DFT results

With DFT (r2SCAN), we obtain for an isolated Pd impurity in hexagonal WC a solution energy of Pd on the W site of 3.41 eV, a W-site substitutional solution enthalpy of Pd at solute saturation of 3.49 eV, a volume change per Pd atom substituting for W of 0.8 Å^3 and a solute–vacancy binding energy of Pd substituting for W of 1.23 eV.